First-principles data

Calculations on an unsupported 6-cation-layer HfO2 (101) slab cleaved from the tetragonal P42/nmc phase (indexed on a 3.6 × 3.6 × 5.2 Å cell, bare, doped with 1 Y for Hf and 1 interstitial H per 45 Å² cell, dopants in the middle layers) with PBEsol on r2SCAN+rVV10 geometries (remark: not checked against measurements; the doped film is only metastable) yield a solution energy (taking up bixbyite Y2O3 and H2O and giving off monoclinic HfO2) of 0.329 eV per Y and an absolute difference in vacuum-level step between the doped and undoped films of 0.14 eV.
Calculations on an unsupported 6-cation-layer Hf0.5Zr0.5O2 (-111) slab cleaved from the monoclinic P21/c phase (Hf and Zr in alternate planes, bare, doped with 2 Y for Hf and 1 O vacancy per 44 Å² cell, dopants in the second cation layer) with PBEsol on r2SCAN+rVV10 geometries (remark: not checked against measurements; includes a move of the O vacancy to the surface) yield an energy to dissolve bixbyite Y2O3 in the host and precipitate monoclinic HfO2 of 0.191 eV per Y and a vacuum-level offset of the doped film minus that of the undoped film (dopant-side face relative to the opposite face) of -0.71 eV.